{"compound": "a-Si3N4 with 4.3 NH2/nm² and 4.3 NH/nm²", "system": "reaction NH2* + FC6H4NH2 → C6H5FN* + NH3, 1.16 nm² supercell, gas pressure 10 Pa", "method": "transition-state theory on ωB97M-V//r2SCAN+rVV10", "remark": "not checked against measurements; its edge-sharing tetrahedra may be unusually reactive; one patch of a glass that a learned potential made; the slab has a lower form; with estimated vibrations", "kB T² d ln k_des/dT for the gaseous product at 250 °C [eV]": 0.48, "base-10 logarithm of the product desorption rate constant in s⁻¹ at 250 °C": 11.6}
{"compound": "dehydrated amorphous SiO2 with 1.4 free OH groups per nm² and strained, exposed Si atoms", "system": "reaction O-H* + GeCl4 → O-GeCl3* + HCl, 1.45 nm² supercell, gas pressure 10 Pa", "method": "transition-state theory on rev-vdW-DF2//r2SCAN+rVV10", "remark": "not checked against measurements; one patch of a glass that a learned potential made; the slab has a lower form", "kB T² d ln k_des/dT for the gaseous product at 250 °C [eV]": 0.17, "base-10 logarithm of the product desorption rate constant in s⁻¹ at 250 °C": 12.7}